{"formula": "interstitial H in amorphous InGaZnO4", "case": "charge -1, as a hydroxyl whose O is bonded to Zn at 2.00 Å, In at 2.14 Å, In at 2.32 Å, with the next O 1.67 Å from H", "xc": "r2SCAN meta-GGA", "remark": "a learned potential made the glass; this method's wavenumbers just missed their lab check", "O-H stretching vibration wavenumber without anharmonic correction [1/cm]": 3056, "O–H bond length [angstrom]": 0.997, "q_Bader(H) [e]": 0.63}